r²SCAN+rVV10 run on trigonal Cl3 Mg2 Mn1 P1 (space group No. 156) finished: volume = 21 Å³/atom
DFT-r2SCAN run on cubic Ca1 O6 Rb1 (space group No. 200) finished: heat of formation = -1.2 eV atom⁻¹
PBEsol+DMFT at 600 K run on tetragonal potassium manganese sulfide (KMnS2) (space group No. 119), kelvin: 600 finished: magnetic-ion share of the DOS at whichever edge of that gap has the smaller share = 0.0 %
r²SCAN+rVV10 run on tetragonal F5 K1 O1 W1 (space group No. 107) finished: magnetic moment per atom = 0.0 μ_B/atom
r²SCAN+rVV10 run on Na3Mn2ZnP3 (space group P3m1) finished: volume = 20 Å³/atom
DFT-r2SCAN run on monoclinic Li6GdAg3 intermetallic (space group No. 12) finished: volume = 19 Å³/atom
DFT-PBE run on trigonal potassium yttrium manganese telluride (K2Y3Mn2Te8) (space group No. 164) finished: magnetic moment per atom = 0.6 μ_B/atom
DFT-r2SCAN run on tetragonal MnCoGa2 intermetallic (space group No. 139) finished: crystallographic density Dx = 8.04 g/cm^3, cohesive energy Ec = 3.59 eV atom⁻¹, electronic density of states at the Fermi level N(EF) = 0.28 per eV per atom
r²SCAN+rVV10 run on triclinic Ba1 Ga2 S6 Si1 (space group No. 1) finished: crystallographic density Dx = 3.64 g/cm^3, energy relative to competing phases = -18 meV atom⁻¹, cohesive energy Ec = 4.40 eV atom⁻¹; vs observed: Ba1 Ga2 S6 Si1 (trigonal, R3): density = 3.622 g/cm³ (calculated from lattice parameters, X-ray)
DFT-r2SCAN run on K2CdSn (space group P63/mmc) finished: crystallographic density Dx = 3.58 g/cm^3, cohesive energy Ec = 1.77 eV atom⁻¹, electronic density of states at the Fermi level N(EF) = 0.019 per eV per atom
DFT-r2SCAN run on cubic Sb1 Se3 Y3 (space group No. 221) finished: computed smallest direct band-gap energy Eg,dir = 0.41 eV
DFT-r2SCAN run on HfOsBe (space group P-62m) finished: heat of formation = -0.3 eV atom⁻¹